| formula | system | theory | remark | ΔW_sep per solute atom (Rice-Wang), as-cleaved solute site, negative for embrittlement [eV] | change in ideal work of separation per area, solute remaining where cleavage leaves it [J/m2] |
|---|---|---|---|---|---|
| B at the Σ7 [-111] symmetric tilt boundary with a (321) boundary plane in bcc Mo | 1 solute atom per 0.93 nm² | DFT (r2SCAN) | only its sign was checked against measurements | 0.75 | 0.13 |